Relaxed structures from a DFT study of Au on Si's site in SiC (F-43m)

They can include metastable forms and reference structures, such as a clean host or a free molecule. Learned potentials proposed many of the starting structures, and made any amorphous part.

A periodic cell (AuC128Si127, charge -1, net moment 2 μB), relaxed in HSE06:
256
Lattice="-8.6976 8.6976 8.6976 8.6976 -8.6976 8.6976 8.6976 8.6976 -8.6976" pbc="T T T"
Au 8.665 8.667 -8.664
Si 8.67 6.501 -6.502
Si 6.502 8.67 -6.502
C 7.607 5.398 -5.398
C 5.398 7.607 -5.399
C 9.781 7.606 -5.435
C 7.606 9.781 -5.435
Si 10.867 6.524 -4.351
Si 8.695 8.696 -4.355
Si 6.524 10.868 -4.351
Si 4.347 4.347 -4.347
Si 8.694 4.334 -4.333
Si 6.516 6.516 -4.346
Si 4.333 8.695 -4.334
C 3.262 3.262 -3.262
C 11.956 3.263 -3.263
C 5.431 5.432 -3.254
C 9.785 5.433 -3.259
C 7.609 7.609 -3.262
C 5.433 9.786 -3.259
C 3.263 11.957 -3.263
C 7.611 3.249 -3.248
C 3.248 7.612 -3.249
Si 4.353 2.176 -2.176
Si 8.698 2.168 -2.168
Si 13.045 2.176 -2.176
Si 6.524 4.347 -2.173
Si 10.871 4.35 -2.174
Si 2.176 4.354 -2.176
Si 4.346 6.525 -2.173
Si 8.697 6.523 -2.177
Si 2.168 8.698 -2.168
Si 6.523 8.697 -2.178
Si 4.349 10.872 -2.174
Si 2.176 13.045 -2.176
C 3.272 1.094 -1.093
C 7.61 1.084 -1.083
C 11.96 1.087 -1.087
C 1.093 3.273 -1.093
C 5.44 3.264 -1.087
C 9.786 3.26 -1.085
C 3.264 5.441 -1.087
C 7.612 5.437 -1.087
C 1.083 7.61 -1.083
C 5.437 7.613 -1.087
C 3.26 9.786 -1.085
C 1.086 11.96 -1.087
Si 4.344 0.002 -0.002
Si 8.698 0 0.001
Si 13.052 -0.002 0.002
Si 2.197 2.198 -0.007
Si 6.521 2.174 0.001
Si 10.875 2.173 0
Si 0.002 4.345 -0.002
Si 8.698 4.349 0
Si 4.362 4.363 0
Si 2.174 6.522 0.001
Si 6.528 6.528 0
Si -0.001 8.698 0.001
Si 4.348 8.698 0
Si 2.173 10.875 0
Si -0.002 13.052 0.002
C 3.264 -1.088 1.088
C 7.609 -1.085 1.085
C 11.959 -1.089 1.089
C 5.435 1.088 1.088
C 9.785 1.086 1.086
C 14.132 1.084 1.092
C -1.088 3.265 1.088
C 3.29 3.291 1.085
C 7.61 3.261 1.087
C 11.958 3.262 1.088
C 1.087 5.436 1.088
C 5.446 5.447 1.087
C 9.784 5.437 1.088
C -1.085 7.61 1.085
C 3.261 7.611 1.087
C 7.612 7.613 1.088
C 1.085 9.786 1.086
C 5.436 9.784 1.088
C -1.089 11.96 1.089
C 3.262 11.959 1.088
C 1.083 14.132 1.092
C 1.232 1.233 1.198
Si 4.347 -2.173 2.174
Si 8.698 -2.169 2.17
Si 13.043 -2.181 2.181
Si 2.185 0.001 2.186
Si 6.521 0.001 2.174
Si 10.875 0 2.174
Si 0 2.187 2.186
Si 4.349 2.18 2.174
Si 8.697 2.172 2.172
Si 13.048 2.17 2.174
Si -2.174 4.348 2.174
Si 2.179 4.35 2.174
Si 10.872 4.347 2.174
Si 6.524 4.351 2.175
Si 0 6.521 2.174
Si 4.351 6.525 2.175
Si 8.698 6.524 2.177
Si -2.17 8.698 2.17
Si 2.171 8.698 2.172
Si 6.524 8.699 2.177
Si -0.001 10.875 2.174
Si 4.347 10.873 2.174
Si -2.182 13.043 2.181
Si 2.17 13.048 2.174
C 3.26 -3.261 3.261
C 7.611 -3.251 3.251
C 11.951 -3.266 3.266
C 5.437 -1.087 3.262
C 9.784 -1.085 3.261
C 3.28 1.09 3.28
C 7.609 1.087 3.261
C 11.956 1.088 3.264
C -3.262 3.261 3.261
C 1.089 3.281 3.28
C 5.439 3.264 3.264
C 9.783 3.256 3.256
C -1.087 5.437 3.262
C 3.264 5.44 3.264
C 7.61 5.436 3.261
C -3.252 7.611 3.252
C 1.086 7.61 3.261
C 5.435 7.611 3.261
C -1.086 9.785 3.261
C 3.256 9.784 3.256
C -3.266 11.952 3.266
C 1.087 11.956 3.265
Si 4.347 -4.347 4.347
Si 8.697 -4.335 4.336
Si 6.523 -2.173 4.347
Si 8.697 0.001 4.349
Si 10.871 2.174 4.348
Si -4.348 4.347 4.347
Si 8.698 4.341 4.342
Si -2.174 6.524 4.347
Si -4.336 8.698 4.336
Si 0 8.698 4.349
Si 4.341 8.698 4.342
Si 2.173 10.872 4.348
Si 10.87 -2.173 4.351
Si 4.355 0.001 4.356
Si 2.176 2.176 4.35
Si 6.523 2.175 4.35
Si 0 4.356 4.356
Si 4.35 4.351 4.351
Si 2.175 6.524 4.351
Si 6.524 6.524 4.35
Si -2.174 10.87 4.351
C 7.613 -5.407 5.408
C 5.434 -3.258 5.434
C 9.784 -3.257 5.434
C 3.261 -1.088 5.437
C 7.61 -1.087 5.436
C 1.086 1.087 5.435
C 5.441 1.086 5.442
C 9.783 1.088 5.438
C -1.089 3.262 5.437
C 3.263 3.263 5.439
C 7.609 3.261 5.436
C -3.259 5.434 5.434
C 1.086 5.442 5.442
C 5.436 5.436 5.437
C 9.786 5.418 5.418
C -5.409 7.613 5.409
C -1.088 7.611 5.437
C 3.261 7.61 5.436
C 7.609 7.61 5.434
C -3.258 9.785 5.434
C 1.088 9.783 5.438
C 5.417 9.787 5.418
Si 8.705 -6.5 6.501
Si 6.523 -4.348 6.518
Si 4.347 -2.174 6.523
Si 8.697 -2.176 6.524
Si 2.173 0 6.52
Si 6.526 0 6.526
Si -0.001 2.173 6.52
Si 4.349 2.174 6.524
Si 8.697 2.177 6.524
Si -2.174 4.347 6.523
Si 2.173 4.35 6.524
Si 6.523 4.351 6.528
Si -4.349 6.523 6.518
Si 0 6.526 6.526
Si 4.35 6.524 6.528
Si 8.696 6.51 6.512
Si -6.501 8.706 6.502
Si -2.176 8.697 6.524
Si 2.177 8.697 6.525
Si 6.51 8.697 6.513
C 7.498 -7.465 7.467
C -7.467 7.498 7.467
C 5.417 -5.417 7.608
C 3.255 -3.256 7.611
C 7.609 -3.262 7.61
C 1.085 -1.086 7.61
C 5.436 -1.088 7.611
C -1.086 1.086 7.61
C 3.26 1.085 7.609
C 7.611 1.088 7.612
C -3.256 3.256 7.611
C 1.085 3.26 7.609
C 5.433 3.258 7.61
C -5.418 5.417 7.608
C -1.088 5.437 7.611
C 3.258 5.433 7.61
C 7.605 5.434 7.614
C -3.263 7.61 7.61
C 1.088 7.612 7.612
C 5.434 7.606 7.614
Si 6.51 -6.511 8.698
Si 4.341 -4.341 8.697
Si 2.171 -2.171 8.698
Si 6.523 -2.176 8.697
Si -0.001 0 8.697
Si 4.348 0 8.697
Si -2.172 2.171 8.698
Si 2.168 2.168 8.697
Si 6.523 2.177 8.698
Si -4.342 4.341 8.697
Si 0 4.349 8.697
Si 4.333 4.333 8.701
Si -6.512 6.51 8.699
Si -2.177 6.524 8.697
Si 2.177 6.523 8.698
Si 6.5 6.5 8.724
C 5.435 -3.26 9.785
C 3.261 -1.087 9.785
C 1.083 1.084 9.785
C 5.436 1.087 9.783
C 3.248 3.248 9.784
C -1.087 3.261 9.785
C -3.261 5.436 9.785
C 1.087 5.437 9.783
C 5.397 5.398 9.788
C 7.447 7.446 9.946
Si 4.35 -2.174 10.871
Si 2.173 0 10.874
Si -0.001 2.174 10.874
Si 4.346 2.173 10.871
Si 2.172 4.347 10.871
Si -2.175 4.351 10.871
C 3.264 -3.263 11.956
C 1.087 -1.088 11.96
C -1.088 1.088 11.96
C 3.263 1.087 11.956
C -3.264 3.264 11.956
C 1.086 3.264 11.955
Si 2.179 -2.174 13.046
Si -2.175 2.18 13.046
Si 2.176 2.176 13.042
Si 0.001 0.002 13.051
C 1.092 1.093 14.124

A periodic cell (AuC128Si127, charge +1, net moment 2 μB), relaxed in DD-r2SCAN (15.3% exact exchange):
256
Lattice="-8.6887 8.6887 8.6887 8.6887 -8.6887 8.6887 8.6887 8.6887 -8.6887" pbc="T T T"
Si 8.698 6.486 -6.486
Si 6.477 8.701 -6.476
C 7.592 5.415 -5.415
C 5.405 7.598 -5.406
Si 4.345 4.345 -4.345
Si 8.691 4.335 -4.335
Si 6.509 6.516 -4.335
Si 4.329 8.691 -4.329
C 3.259 3.259 -3.259
C 7.602 3.255 -3.255
C 11.946 3.258 -3.258
C 5.428 5.429 -3.254
C 9.775 5.43 -3.257
C 3.25 7.603 -3.25
C 7.602 7.602 -3.258
C 5.428 9.775 -3.255
C 3.259 11.943 -3.26
Si 4.353 2.177 -2.177
Si 8.689 2.17 -2.17
Si 13.025 2.172 -2.171
Si 6.518 4.345 -2.171
Si 10.859 4.344 -2.17
Si 2.18 4.355 -2.177
Si 4.344 6.52 -2.171
Si 8.688 6.517 -2.171
Si 2.167 8.69 -2.168
Si 6.516 8.69 -2.171
Si 4.343 10.86 -2.17
C 3.264 1.09 -1.089
C 7.602 1.085 -1.085
C 11.947 1.085 -1.085
C 1.093 3.267 -1.086
C 5.433 3.261 -1.086
C 9.774 3.258 -1.086
C 3.26 5.434 -1.085
C 7.603 5.432 -1.086
C 1.084 7.602 -1.084
C 5.431 7.604 -1.086
C 3.257 9.775 -1.084
C 1.086 11.947 -1.086
Au 0.007 -0.007 0.008
Si 4.349 0.002 -0.002
Si 8.688 0 0
Si 13.025 -0.001 0.002
Si 2.213 2.211 -0.012
Si 6.517 2.173 -0.001
Si 10.858 2.172 0.001
Si 8.688 4.344 0
Si 0.001 4.352 0.002
Si 4.359 4.359 -0.002
Si 2.172 6.519 0
Si 6.52 6.521 -0.001
Si 0 8.689 0
Si 4.344 8.689 0
Si 2.172 10.86 0.001
C 3.259 -1.086 1.086
C 7.601 -1.086 1.086
C 11.946 -1.087 1.087
C 5.43 1.086 1.087
C 9.774 1.084 1.085
C 14.11 1.086 1.094
C -1.087 3.267 1.094
C 3.283 3.284 1.091
C 7.602 3.257 1.085
C 11.944 3.259 1.086
C 1.087 5.431 1.087
C 5.438 5.438 1.086
C 9.774 5.431 1.086
C -1.085 7.602 1.085
C 3.258 7.603 1.086
C 7.604 7.604 1.087
C 1.085 9.776 1.086
C 5.43 9.774 1.087
C -1.087 11.947 1.086
C 3.259 11.946 1.087
C 1.085 14.118 1.086
C 16.135 -1.209 1.209
C 1.209 1.241 1.209
Si 4.35 -2.176 2.176
Si 8.689 -2.17 2.17
Si 13.023 -2.177 2.177
Si 2.203 -0.009 2.203
Si 6.517 0 2.172
Si 10.858 0 2.173
Si -0.012 2.211 2.213
Si 4.353 2.179 2.173
Si 8.687 2.168 2.168
Si 13.021 2.177 2.181
Si 6.517 4.345 2.169
Si 10.858 4.344 2.171
Si -2.178 4.355 2.181
Si 2.176 4.354 2.177
Si -0.001 6.519 2.173
Si 4.344 6.518 2.17
Si 8.688 6.516 2.17
Si -2.169 8.69 2.168
Si 2.17 8.688 2.17
Si 6.516 8.688 2.17
Si 0 10.86 2.172
Si 4.344 10.859 2.172
Si 2.175 13.027 2.176
C 3.258 -3.259 3.259
C 7.602 -3.257 3.257
C 11.942 -3.261 3.261
C 1.085 -1.085 3.259
C 5.431 -1.087 3.259
C 9.774 -1.086 3.258
C -1.09 1.089 3.264
C 3.273 1.096 3.274
C 7.602 1.085 3.257
C 11.942 1.086 3.261
C -3.26 3.259 3.26
C 1.09 3.283 3.283
C 5.434 3.261 3.26
C 9.774 3.251 3.251
C -1.086 5.434 3.261
C 3.26 5.435 3.261
C 7.603 5.428 3.255
C -3.251 7.603 3.251
C 1.085 7.603 3.258
C 5.429 7.603 3.257
C -1.085 9.775 3.257
C 3.256 9.775 3.257
C -3.261 11.943 3.26
C 1.086 11.946 3.259
Si 4.345 -4.346 4.346
Si 8.695 -4.335 4.336
Si 6.518 -2.171 4.345
Si 10.859 -2.17 4.345
Si -0.002 0.002 4.35
Si 8.688 0 4.345
Si 6.517 2.17 4.344
Si 10.857 2.171 4.344
Si -4.346 4.345 4.345
Si 4.343 4.343 4.344
Si 8.686 4.329 4.33
Si -2.171 6.52 4.344
Si 2.169 6.518 4.345
Si 6.511 6.508 4.334
Si -4.33 8.691 4.33
Si -0.001 8.689 4.345
Si 4.334 8.682 4.335
Si -2.17 10.86 4.344
Si 2.171 10.859 4.345
Si 2.175 -2.176 4.35
Si 4.353 -0.003 4.354
Si -2.178 2.177 4.354
Si 2.172 2.179 4.354
Si -0.003 4.359 4.359
C 7.598 -5.421 5.421
C 5.43 -3.258 5.431
C 9.774 -3.256 5.43
C 3.258 -1.087 5.431
C 7.602 -1.086 5.431
C 1.086 1.086 5.43
C 5.433 1.086 5.434
C 9.773 1.086 5.432
C -1.087 3.26 5.434
C 3.259 3.26 5.434
C 7.601 3.255 5.428
C -3.255 5.429 5.428
C 1.085 5.438 5.438
C 5.429 5.429 5.43
C 9.779 5.406 5.406
C -5.406 7.598 5.405
C -1.087 7.604 5.432
C 3.256 7.602 5.43
C 7.602 7.595 5.423
C -3.256 9.775 5.428
C 1.086 9.774 5.431
C 5.42 9.779 5.421
Si 8.725 -6.486 6.486
Si 6.516 -4.337 6.517
Si 4.344 -2.171 6.519
Si 8.689 -2.17 6.517
Si 2.172 0 6.518
Si 6.518 -0.001 6.519
Si -0.002 2.172 6.518
Si 4.343 2.17 6.518
Si 8.687 2.171 6.516
Si -2.172 4.345 6.519
Si 2.168 4.344 6.518
Si 6.511 4.335 6.511
Si 10.861 4.335 6.51
Si -4.335 6.515 6.51
Si -0.002 6.521 6.521
Si 4.333 6.508 6.511
Si 8.677 6.476 6.479
Si -6.476 8.7 6.478
Si -2.171 8.69 6.516
Si 2.169 8.688 6.517
Si 6.485 8.652 6.486
C 7.49 -7.491 7.493
C 5.42 -5.42 7.599
C 3.256 -3.256 7.602
C 7.603 -3.259 7.604
C 1.085 -1.086 7.602
C 5.43 -1.086 7.603
C -1.086 1.085 7.602
C 3.257 1.085 7.602
C 7.603 1.086 7.604
C -3.255 3.255 7.603
C 1.084 3.257 7.603
C 5.427 3.255 7.602
C -5.415 5.414 7.593
C -1.087 5.431 7.604
C 3.254 5.428 7.603
C 7.599 5.424 7.599
C -3.259 7.602 7.602
C 1.086 7.604 7.605
C 5.421 7.595 7.603
Si 6.484 -6.485 8.726
Si 4.334 -4.335 8.696
Si 2.169 -2.17 8.69
Si 6.516 -2.17 8.689
Si 0 0 8.689
Si 4.344 0 8.688
Si -2.17 2.17 8.689
Si 2.167 2.168 8.688
Si 6.515 2.171 8.688
Si -4.335 4.334 8.692
Si -0.001 4.344 8.689
Si 4.329 4.329 8.686
Si 8.686 4.339 8.687
Si -6.486 6.485 8.698
Si -2.172 6.516 8.689
Si 2.169 6.516 8.689
Si 6.477 6.475 8.677
C 5.429 -3.256 9.775
C 3.257 -1.086 9.774
C 1.084 1.084 9.775
C 5.431 1.086 9.773
C -1.086 3.258 9.775
C 3.25 3.251 9.775
C -3.258 5.429 9.776
C 1.085 5.43 9.775
C 5.404 5.405 9.779
Si 4.344 -2.17 10.86
Si 2.172 0 10.859
Si 0 2.172 10.859
Si 4.344 2.171 10.858
Si -2.171 4.344 10.86
Si 2.17 4.344 10.859
Si 6.509 4.335 10.862
C 3.26 -3.261 11.942
C 1.087 -1.087 11.947
C -1.086 1.085 11.948
C 3.26 1.085 11.943
C -3.259 3.258 11.947
C 1.086 3.259 11.945
Si 2.176 -2.177 13.024
Si 0.001 -0.002 13.026
Si -2.172 2.171 13.026
Si 2.18 2.177 13.023
C 1.093 1.086 14.111
C 1.21 -1.21 16.137

A periodic cell (AuC128Si127, net moment 3 μB), relaxed in DD-r2SCAN (15.3% exact exchange):
256
Lattice="-8.6887 8.6887 8.6887 8.6887 -8.6887 8.6887 8.6887 8.6887 -8.6887" pbc="T T T"
C 7.463 7.464 -7.463
Si 8.693 6.489 -6.488
Si 6.488 8.694 -6.488
C 7.598 5.408 -5.407
C 5.406 7.599 -5.407
Si 4.342 4.344 -4.343
Si 8.688 4.333 -4.332
Si 6.512 6.513 -4.338
Si 4.332 8.689 -4.332
C 3.257 3.259 -3.258
C 7.602 3.251 -3.251
C 11.942 3.261 -3.26
C 5.427 5.428 -3.254
C 9.774 5.429 -3.256
C 3.25 7.603 -3.251
C 7.601 7.602 -3.258
C 5.428 9.775 -3.256
C 3.259 11.943 -3.26
Si 4.347 2.174 -2.174
Si 8.688 2.168 -2.168
Si 13.026 2.176 -2.175
Si 2.173 4.349 -2.174
Si 6.517 4.343 -2.17
Si 10.858 4.345 -2.17
Si 4.342 6.518 -2.17
Si 8.687 6.517 -2.172
Si 2.167 8.689 -2.168
Si 6.516 8.689 -2.172
Si 4.344 10.859 -2.17
Si 2.175 13.027 -2.175
C 3.261 1.088 -1.088
C 7.601 1.084 -1.084
C 11.946 1.086 -1.086
C 1.087 3.263 -1.088
C 5.431 3.26 -1.085
C 9.774 3.258 -1.085
C 3.258 5.433 -1.085
C 7.602 5.431 -1.086
C 1.083 7.602 -1.084
C 5.43 7.604 -1.086
C 3.256 9.775 -1.085
C 1.085 11.947 -1.086
Au -0.001 0 0.001
Si 4.344 0 0
Si 8.687 0 0
Si 13.031 0 0.001
Si 2.199 2.2 -0.005
Si 6.515 2.172 0.001
Si 10.86 2.172 0
Si -0.001 4.345 0.001
Si 8.687 4.344 0.001
Si 4.355 4.356 0
Si 2.171 6.516 0.001
Si 6.519 6.52 0
Si -0.001 8.689 0
Si 4.343 8.689 0
Si 2.171 10.861 0
Si -0.001 13.032 0
C 3.261 -1.088 1.089
C 7.601 -1.084 1.085
C 11.946 -1.087 1.087
C 5.429 1.086 1.087
C 9.774 1.084 1.085
C 14.114 1.088 1.089
C -1.089 3.263 1.089
C 3.28 3.281 1.09
C 7.601 3.258 1.086
C 11.944 3.26 1.086
C 1.085 5.43 1.087
C 5.436 5.437 1.086
C 9.773 5.431 1.087
C -1.086 7.602 1.085
C 3.256 7.602 1.086
C 7.603 7.604 1.087
C 1.083 9.775 1.085
C 5.43 9.774 1.087
C -1.088 11.947 1.087
C 3.258 11.945 1.086
C 1.087 14.115 1.089
C 1.224 1.225 1.226
Si 4.347 -2.174 2.175
Si 8.688 -2.168 2.169
Si 13.026 -2.176 2.176
Si 2.199 -0.005 2.2
Si 6.515 0 2.172
Si 10.86 0 2.172
Si -0.006 2.2 2.201
Si 4.349 2.176 2.176
Si 8.687 2.168 2.169
Si 13.028 2.174 2.175
Si -2.175 4.349 2.175
Si 6.517 4.345 2.171
Si 10.858 4.343 2.171
Si 2.175 4.35 2.176
Si -0.001 6.516 2.172
Si 4.344 6.518 2.171
Si 8.688 6.517 2.173
Si -2.17 8.689 2.169
Si 2.167 8.688 2.169
Si 6.516 8.689 2.173
Si -0.001 10.861 2.172
Si 4.342 10.86 2.171
Si -2.177 13.027 2.176
Si 2.173 13.029 2.175
C 3.257 -3.259 3.259
C 7.602 -3.251 3.252
C 11.942 -3.261 3.261
C 1.087 -1.088 3.263
C 5.431 -1.086 3.26
C 9.774 -1.085 3.258
C -1.089 1.088 3.263
C 3.28 1.09 3.282
C 7.601 1.085 3.258
C 11.944 1.086 3.26
C -3.26 3.258 3.259
C 1.089 3.281 3.282
C 5.433 3.261 3.261
C 9.773 3.251 3.252
C -1.087 5.432 3.26
C 3.259 5.435 3.261
C 7.601 5.429 3.257
C -3.252 7.603 3.252
C 1.084 7.602 3.258
C 5.428 7.603 3.257
C -1.086 9.775 3.258
C 3.25 9.774 3.252
C -3.262 11.943 3.261
C 1.085 11.945 3.26
Si 4.343 -4.344 4.344
Si 8.688 -4.333 4.333
Si 2.173 -2.174 4.349
Si 6.517 -2.171 4.344
Si 10.858 -2.171 4.346
Si -0.001 0 4.345
Si 8.687 0 4.345
Si -2.175 2.174 4.349
Si 6.517 2.171 4.346
Si 10.858 2.171 4.344
Si -4.345 4.344 4.344
Si 4.344 4.345 4.345
Si 8.687 4.333 4.333
Si -2.172 6.518 4.344
Si 2.17 6.518 4.346
Si 6.513 6.514 4.341
Si -4.334 8.689 4.333
Si -0.001 8.689 4.345
Si 4.332 8.688 4.333
Si -2.172 10.859 4.346
Si 2.17 10.86 4.344
Si 4.355 -0.001 4.356
Si 2.175 2.176 4.351
Si -0.002 4.356 4.356
C 7.598 -5.408 5.408
C 5.427 -3.254 5.428
C 9.773 -3.256 5.43
C 3.258 -1.086 5.433
C 7.602 -1.086 5.432
C 1.085 1.087 5.43
C 5.436 1.086 5.438
C 9.773 1.086 5.432
C -1.087 3.26 5.433
C 3.259 3.261 5.435
C 7.601 3.256 5.43
C -3.255 5.428 5.428
C 1.085 5.437 5.438
C 5.429 5.43 5.431
C 9.777 5.407 5.408
C -5.409 7.599 5.408
C -1.087 7.603 5.432
C 3.255 7.603 5.43
C 7.599 7.6 5.427
C -3.257 9.775 5.43
C 1.085 9.774 5.432
C 5.406 9.779 5.408
Si 8.693 -6.489 6.489
Si 6.512 -4.338 6.513
Si 4.342 -2.171 6.518
Si 8.687 -2.172 6.517
Si 2.171 0 6.517
Si 6.519 0 6.521
Si -0.001 2.172 6.517
Si 4.344 2.171 6.518
Si 8.687 2.172 6.517
Si -2.172 4.343 6.518
Si 2.17 4.345 6.518
Si 6.513 4.34 6.515
Si -4.34 6.513 6.513
Si -0.002 6.52 6.521
Si 4.339 6.514 6.515
Si 8.682 6.489 6.489
Si -6.49 8.694 6.489
Si -2.174 8.689 6.517
Si 2.171 8.689 6.517
Si 6.487 8.683 6.489
C 7.463 -7.464 7.464
C -7.465 7.464 7.464
C 5.406 -5.408 7.599
C 3.25 -3.251 7.603
C 7.601 -3.259 7.603
C 1.083 -1.084 7.603
C 5.43 -1.086 7.604
C -1.086 1.084 7.603
C 3.256 1.085 7.603
C 7.603 1.087 7.605
C -3.252 3.251 7.603
C 1.084 3.258 7.603
C 5.428 3.256 7.603
C -5.409 5.407 7.599
C -1.087 5.431 7.604
C 3.255 5.429 7.603
C 7.599 5.426 7.601
C -3.26 7.602 7.603
C 1.085 7.604 7.605
C 5.425 7.6 7.601
Si 6.488 -6.489 8.695
Si 4.332 -4.333 8.69
Si 2.167 -2.168 8.69
Si 6.516 -2.172 8.689
Si -0.001 0 8.689
Si 4.343 0 8.689
Si -2.17 2.168 8.689
Si 2.167 2.168 8.689
Si 6.516 2.172 8.689
Si -4.334 4.333 8.69
Si -0.001 4.344 8.689
Si 4.332 4.333 8.688
Si -6.49 6.489 8.694
Si -2.174 6.517 8.689
Si 2.171 6.517 8.689
Si 6.487 6.489 8.684
C 5.428 -3.256 9.775
C 3.256 -1.085 9.775
C 1.083 1.084 9.776
C 5.43 1.086 9.774
C -1.086 3.258 9.775
C 3.25 3.251 9.775
C -3.257 5.429 9.775
C 1.085 5.431 9.774
C 5.406 5.408 9.779
Si 4.344 -2.171 10.86
Si 2.171 0 10.862
Si -0.001 2.172 10.862
Si 4.342 2.171 10.86
Si -2.172 4.345 10.86
Si 2.17 4.343 10.86
C 3.26 -3.261 11.943
C 1.085 -1.087 11.948
C -1.088 1.087 11.948
C 3.258 1.086 11.945
C -3.262 3.261 11.943
C 1.085 3.26 11.945
Si 2.175 -2.176 13.028
Si -0.001 0 13.033
Si -2.177 2.176 13.028
Si 2.173 2.174 13.029
C 1.087 1.088 14.115
